Calculated properties

Q: What does r²SCAN give for Ge on Zr's site in HfZrO4 (P-1) (an ordered alloy)?
A: The shortest Ge–O bond length, q = +2 is 1.85 Å, the germanium displacement from the lattice site in the +2 charge state is 0.45 Å, the shortest Ge–O bond length, q = +1 is 1.86 Å, the germanium displacement from the lattice site in the +1 charge state is 0.35 Å, the shortest Ge–O bond length, q = 0 is 1.87 Å and the germanium displacement from the lattice site in the 0 charge state is 0.22 Å.

Task: estimate the HSE06 result for Ge on Al's site in YAG (Y3Al5O12) (Ia-3d) (on the 24d site with 4 O neighbours at a mean 1.77 Å).
Answer: shortest Ge–O bond length, q = +1 1.75 Å, germanium displacement from the lattice site in the +1 charge state 0.00 Å, shortest Ge–O bond length, q = -1 1.98 Å and germanium displacement from the lattice site in the -1 charge state 0.31 Å

Task: estimate the DD-RSH-CAM result for a Ge(Y) center in cubic yttria (Ia-3) (at the 8a Wyckoff position with 6 O nearest neighbours, average distance 2.28 Å).
Answer: shortest Ge–O bond length, q = +1 1.97 Å, germanium displacement from the lattice site in the +1 charge state 0.00 Å, shortest Ge–O bond length, q = -1 1.92 Å and germanium displacement from the lattice site in the -1 charge state 0.44 Å